formula & symmetry & system & theory & result & measured \\
\hline
K1 Na1 S3 Sn1(210) surface & #62 & - & DFT-r2SCAN & surface energy per unit area 0.3 J m⁻² & - \\
Ac1 Fe1 O3 & #167 & - & r2SCAN+U & volume per atom 13 A^3/atom & - \\
Mo1 Ni1 P1 & #189 & - & DFT-r2SCAN & calculated density 8.47 g/cc; E_hull (compound itself excluded from the hull) -43 meV/atom; cohesive energy (E_coh) 5.14 eV atom⁻¹; electronic density of states at the Fermi level N(E_F) 0.79 per eV per atom & density 8.26 g/cm³ (ordered Fe2P (C22) type, measured density) \\
sinoite (disilicon dinitride oxide) & - & He_i & DFT-PBEsol & binding energy (BE) of one additional He atom -0.31 eV; volume change on inserting one He atom 3.3 Å3; ΔM_tot of the cell on adding one He atom 0.00 Bohr magnetons & - \\